Simulation summary

[HSEsol] Ba2ThSnO6 (space group R-3, rhombohedral): net magnetization = 0.00 Bohr magnetons per atom
[r²SCAN] EuMnBi2 (space group I4/mmm, tetragonal): net magnetization = 0.00 Bohr magnetons per atom
[r²SCAN] Cs3BiF6 (space group P21/c): net magnetization = 0.00 Bohr magnetons per atom
[GGA-PBE] Li5AlGe2 (space group P-6m2, hexagonal): net magnetization = 0.00 Bohr magnetons per atom